DFT results

Q: What does PBEsol give for Co impurity at the Σ9 (221)[11̄0] symmetric tilt grain boundary in face-centered cubic Rh (one solute atom per 0.87 nm²) (remark: the same calculation in r2SCAN missed its lab check)?
A: The lowest segregation energy, referenced to a substitutional site in bulk Rh (negative values favour segregation) is -0.17 eV.